## Au1 Na1 O2 in Cmcm, at 300 K
DFT (r2SCAN) results
median group velocity of heat-carrying phonons along the direction of highest thermal conductivity: 4.2 km/s
median heat-carrier lifetime in the most thermally conductive direction: 2.3 ps

## F6 Rb2 Th1 in P-62m, at 300 K
DFT (r2SCAN) results
median group velocity of heat-carrying phonons along the direction of highest thermal conductivity: 1.9 km/s
median heat-carrier lifetime in the most thermally conductive direction: 2.0 ps

## Ir1 O6 Pd1 Sr1 in P-31c, at 300 K
DFT (r2SCAN) results
median group velocity of heat-carrying phonons along the direction of highest thermal conductivity: 2.0 km/s
median heat-carrier lifetime in the most thermally conductive direction: 11 ps

## SiAsS in P-1, at 300 K
r2SCAN+rVV10 results
median group velocity of heat-carrying phonons along the direction of highest thermal conductivity: 3.6 km/s
median heat-carrier lifetime in the most thermally conductive direction: 18 ps

## PdSiSe3 in C2/m, at 300 K
r2SCAN+rVV10 results
median group velocity of heat-carrying phonons along the direction of highest thermal conductivity: 2.2 km/s
median heat-carrier lifetime in the most thermally conductive direction: 17 ps

## As2 Ba1 Cr1 O8 in C2/m, at 300 K
r2SCAN+U results
median group velocity of heat-carrying phonons along the direction of highest thermal conductivity: 2.2 km/s
median heat-carrier lifetime in the most thermally conductive direction: 1.1 ps

## In1 Se3 Si1 in P-31m, at 300 K
r2SCAN+rVV10 results
median v_g of heat-carrying phonons along the direction of lowest κ: 1.5 km/s
median heat-carrier lifetime in the least thermally conductive direction: 64 ps

## Ca1 Cl1 Fe1 O2 in C2/m, at 600 K
r2SCAN+U results
median group velocity of heat-carrying phonons along the direction of highest thermal conductivity: 2.3 km/s
median heat-carrier lifetime in the most thermally conductive direction: 2.2 ps

## O5 V2 in C2/m, at 300 K
r2SCAN+rVV10 results
median group velocity of heat-carrying phonons along the direction of highest thermal conductivity: 3.2 km/s
median heat-carrier lifetime in the most thermally conductive direction: 5.8 ps

## As4 Cl1 Fr1 O6 in P6/mmm, at 300 K
r2SCAN+rVV10 results
median group velocity of heat-carrying phonons along the direction of highest thermal conductivity: 2.7 km/s
median heat-carrier lifetime in the most thermally conductive direction: 1.7 ps

## Eu1 O2 Rb1 in R-3m, at 300 K
DFT (r2SCAN) results
median v_g of heat-carrying phonons along the direction of lowest κ: 1.6 km/s
median heat-carrier lifetime in the least thermally conductive direction: 12 ps

## Hf1 O5 Y2 in Pnma, at 300 K
DFT (r2SCAN) results
median group velocity of heat-carrying phonons along the direction of highest thermal conductivity: 2.3 km/s
median heat-carrier lifetime in the most thermally conductive direction: 8.3 ps

## CrF2 in P21/c, at 300 K
r2SCAN+U results
median group velocity of heat-carrying phonons along the direction of highest thermal conductivity: 2.3 km/s
median heat-carrier lifetime in the most thermally conductive direction: 2.6 ps

## Ca2 O4 Pt1 in Cmmm, at 600 K
DFT (r2SCAN) results
median group velocity of heat-carrying phonons along the direction of highest thermal conductivity: 3.3 km/s
median heat-carrier lifetime in the most thermally conductive direction: 6.4 ps

## Ag1 B1 O6 Si2 in C2/c, at 600 K
DFT (r2SCAN) results
median group velocity of heat-carrying phonons along the direction of highest thermal conductivity: 3.4 km/s
median heat-carrier lifetime in the most thermally conductive direction: 0.47 ps

## Bi2 Cl1 O4 Yb1 in P4/mmm, at 600 K
DFT (r2SCAN) results
median v_g of heat-carrying phonons along the direction of lowest κ: 1.4 km/s
median heat-carrier lifetime in the least thermally conductive direction: 15 ps